Computed values

DD-RSH-CAM predicts that zinc incorporated on the gallium sublattice in ordered Ga₀.₂₅Al₀.₇₅P (P4̄3m, No. 215) (ordered alloy) has a nearest-neighbor Zn-P distance (charge state 0) of 2.36 Å, a Δr(Zn) from the lattice site, q = 0 of 0.14 Å, a nearest-neighbor Zn-P distance (charge state -1) of 2.40 Å and a Δr(Zn) from the lattice site, q = -1 of 0.00 Å.